| Crystal | System | Functional | Remark | Nearest Cu neighbor distance of the P solute [angstrom] | Nearest Ta neighbor distance of the P solute [angstrom] | Nearest Al neighbor distance of the P solute [angstrom] | Bader charge of the P solute [e] | Voronoi polyhedral volume of the P solute atom [Å3] |
|---|---|---|---|---|---|---|---|---|
| P substituting for Al at the coincidence interface of Al-terminated θ-CuAl2(001) with Ta-terminated WC-type TaN(0001) | most stable site, one solute atom per 1.08 nm², matched at 3:15 surface cells, rotated by 15°, TaN strained by 0.1% and -3.7% | r2SCAN meta-GGA | an idealized interface, with no sites tried inside the TaN | 2.26 | 2.53 | 2.80 | -1.44 | 15.7 |